Simulation summary

We ran DFT-HSE06 on ZnCd2S3 [Cmc21] and found that its calculated lowest direct bandgap is 2.537 eV.